- step in which adsorbed CH2CHCHCH and adsorbed O react to give adsorbed CH2CHCCH and adsorbed OH on Ru(10-15): RPBE//rev-vdW-DF2 transition-state energy relative to the separately adsorbed reactants 1.71 eV
- reaction of adsorbed SiH4 with adsorbed F to give adsorbed SiH3 and adsorbed HF on Mo(110) pre-covered with 7.1 F atoms per nm², A = 1.12 nm²: RPBE//rev-vdW-DF2 (remark: the layer rearranges into a higher form than its reference, and a lower one may exist; an adsorbed state may be short-lived; it may split as it lands; only an estimate, as no saddle converged) transition-state energy relative to the separately adsorbed reactants 1.28 eV